DFT results

Sb-doped tetragonal (P42/nmc) ZrO2 with Sb on 18.8% of cation sites and compensating vacancies on 4.69% of O sites, cell and ions relaxed to zero stress, single Zr26Sb6O61 SQS cell
functional: r2SCAN+rVV10
remark: the tetragonal cell is distorted, and is tetragonal only on average
effective coordination number (ECN) of Sb: 3.8
mean bond length of antimony atoms: 2.086 Å
effective coordination number (ECN) of Zr: 6.4
mean bond length of zirconium atoms: 2.142 Å
effective coordination number (ECN) of O: 3.1
mean bond length of oxygen atoms: 2.137 Å